tetragonal Zr₄AgZn [P4/mmm] by PBEsol => formation energy -0.16 eV/atom
monoclinic CsRbZn₂I₆ [Cm] by PBEsol (remark: doubtful: it relaxed to a cell whose proportions differ from the given one's by over 8%) => electron effective mass 0.31 m_e